DFT results

Formula & Space group & System & Method & Remark & Result \\
\hline
otherwise H-covered Si(001)-2×1 & - & band of the Si-C stretch of CH3 bonded to Si (one mode per cell) at the reacting site after the step SiH3CH3(g) → SiH3* + CH3* (at the two atoms of one dimer (bare Si and bare Ge)), 2.4 nm² cell & r²SCAN+rVV10 & the product may have lower forms & harmonic frequency 690 cm-1; harmonic band position after H → D exchange 643 cm-1 \\
Au & Fm-3m & N migration by the interstitial mechanism & r²SCAN + harmonic transition-state theory & this method missed its lab check on diffusivities & common logarithm of the diffusion constant in m² s⁻¹ at 100 °C -15.4; common logarithm of the diffusion constant in m² s⁻¹ at 400 °C -11.3; common logarithm of the diffusion constant in m² s⁻¹ at 800 °C -9.4; effective activation energy of diffusivity, −kB d(ln D)/d(1/T), at 400 °C 0.68 eV; log10 D0 (D0 in m²/s, T = 400 °C) -6.2 \\
α-cristobalite SiO2(101) surface with 4.9 single silanol groups per nm² & - & Ir atom (in C6H8Ir; bonded to 4 C, and to O of the surface) of the adsorbed product of the step O-H* + Ir(MeCp)(chd) → O-Ir(chd)* + MeCpH (chd = 1,3-cyclohexadiene), coverage = 0.61/nm2 & PBEsol ΔSCF on r²SCAN+rVV10 geometries & its lab check passed, but had no case like this; its calibration, in a metal, may not carry over; the product may have lower forms; less sure for a transition metal in a compound & Ir 4f7/2 core-level binding energy (CLBE, from the surface's pre-adsorption vacuum level, aligned to one measured peak) 67.04 eV \\
the reaction Ru(C2H5)Cp(CO)2* → Ru(CH3CH)Cp(CO)2* + H* on Ru(0001) precovered with 5.0 O per nm² & - & 1.59 nm² cell & optB88-vdW//rev-vdW-DF2 & the same calculation in rev-vdW-DF2 missed its lab check on clean surfaces' barriers & activation energy from the adsorbed reactant 0.64 eV \\
gas-phase dissociative ionization e⁻ + Ga(NMe2) → Ga + NMe2⁺ (rearranged) + 2 e⁻ & - & - & ωB97M-V//ωB97X-D3(BJ) & not checked against measurements & thermochemical threshold Eth(0 K) 8.82 eV \\
monoclinic HfO2 & P21/c & Mg on Hf's site next to Sn on Hf's site, in its lowest form at each charge & DFT-HSE06 & not checked against measurements & lowest principal value of the elastic dipole tensor for q = -2, EF = E_VBM (positive = expansive) -4.7 eV; second-largest principal value of the elastic dipole tensor Pij at q = -2 with the Fermi level at the valence band edge (positive sign for expansion) 0.3 eV; P_max(q = -2, EF = E_VBM), largest eigenvalue of the elastic dipole tensor (positive = expansion) 8.7 eV \\
chlorinated α-Al2O3 (0001), terminal Cl at 5.1 nm⁻², bridging OH at 5.1 nm⁻² & - & surface Cl atom (bonded to Al, and to Hf of the adsorbate; accepting an H bond from O; 0.2 Å below the adsorbate-free surface's top heavy atom) beside the adsorbed product of the step O-H* + Hf(NEtMe)4 → O-Hf(NEtMe)3* + HNEtMe, coverage = 0.73/nm2 & r²SCAN+rVV10 & the product may have lower forms & length of the Cl–Al bond 2.59 Å; r(Cl_surf–Hf_ads) 2.48 Å; r(H···A) as hydrogen-bond acceptor from O–H 2.20 Å \\
reaction Pt(CH3)2(Cp)* → Pt(CH3)2* + (Cp)* on Si-terminated PtSi(011) (axes b < a < c) & - & - & harmonic transition-state theory on RPBE//rev-vdW-DF2 & the barrier may be too low, as DFT didn't follow the whole path & log10 k_fwd (s⁻¹) at 200 °C 10.4; log10 k_fwd (s⁻¹) at 300 °C 10.9; log10 k_fwd (s⁻¹) at 400 °C 11.2 \\